DFT results

formula & symmetry & case & theory & remark & ionisation energy [eV] & experiment \\
\hline
α-HgS & - & (10-10) surface, 11.9 Å thick layer & HSE & - & 6.56 & HgS (phase not stated): ionisation energy 5.9 eV (photoelectric threshold) \\
Al2O3 & R3m, no. 160 & (11-20) surface, 10.6 Å thick layer & PBE0@PBE & - & 8.39 & - \\
Ga3P2As & Imm2, no. 44 & (010) surface, 17.5 Å thick layer & HSE06@PBE & - & 5.50 & - \\
Cd2ZnS2Se & I-4m2, no. 119 & (100) surface, 4.1 Å thick layer & rev-vdW-DF2 & - & 5.73 & - \\
ordered Mg0.5Cd0.5S & R3m, no. 160 & (11-20) surface, 4.1 Å thick layer & r²SCAN & - & 6.66 & - \\
Cd2HgSSe2 & Imm2, no. 44 & (100) surface, 6.4 Å thick layer & r²SCAN & - & 5.76 & - \\
WS2 & - & neutral Vac_W in a sheet, supercell of 36 atoms & GGA-PBE & - & 5.52 & - \\
Ge5Si2C & P3m1, no. 156 & (11-20) surface, 7.5 Å thick layer & r²SCAN & - & 5.10 & - \\
GaN & - & (110) film, about 8 Å thick & GGA-PBE & - & 5.72 & - \\
Al2PAs & R3m & (11-20) surface, 13.8 Å film & DFT-LDA & - & 5.65 & - \\
ordered Hg0.5Zn0.5Te & P3m1, no. 156 & (11-20) surface, 4.5 Å thick layer & GGA-PBE & - & 5.46 & - \\
Mo2SeTe3 & Pmn21 & sheet, 2 layers & HSE & doubtful & 4.91 & - \\
Bi3Sb3Se2STe6 & - & sheet & GGA-PBE & doubtful & 4.92 & - \\
Bi3SbTe6 & Cm & sheet, 2 layers & DFT-LDA & - & 5.16 & - \\
epsilon-InSe & - & sheet, 1 layer thick & HSE06@PBE & - & 6.45 & - \\
InAlNSb & P3m1 & (11-20) surface, 3.9 Å film & WC & - & 4.99 & - \\